DFT results

amorphous InGaZnO4 with a low mass density of 4.75 g cm⁻³, Zn atom (bonded to 4 O; 2.38 Å from the defect) at interstitial H (charge -1; as a hydroxyl; nearest metals Zn at 2.4 Å, In at 2.6 Å, In at 2.6 Å, In at 2.9 Å and Zn at 3.2 Å) | r2SCAN (remark: not checked against measurements; a learned potential made the glass; it may ionize in a larger cell; metals trap two of the electrons, and in HSE06 such forms are almost never as stable as charge +1; without the cell's charged background, about 0.2 eV higher per unit of positive charge; with the core hole its sign may differ) | initial-state Zn 1s binding-energy shift (relative to its element's mean in the defect-free film): -0.31 eV | initial-state Zn 1s binding-energy shift (relative to the same atom without the defect): -0.34 eV